DFT results

Formula; Symmetry; Case; Theory; Electron affinity [eV]
Mg2Cd2ZnS5(100); No. 44; 8.0-Å-thick slab; r²SCAN; 3.63
CsFeGaF6(11-20); No. 149; 8.1-Å-thick slab; HISS; 2.12